## hexagonal Ta2Co3Ge [P63/mmc], double counting: fixed, bands: pbesol, kelvin: 600
PBEsol+DMFT at 600 K with a fixed double counting, paramagnetic results
Eg (DMFT, paramagnetic): 0.0 eV
m*/m_DFT from DMFT: 1.23
DMFT Sommerfeld coefficient per mole of formula units: 18.0 mJ/(mol K²)
maximum single-axis long-lived local moment of the paramagnetic phase from DMFT: 0.16 μB
maximum root-mean-square z component of the instantaneous local moment in DMFT: 1.46 μB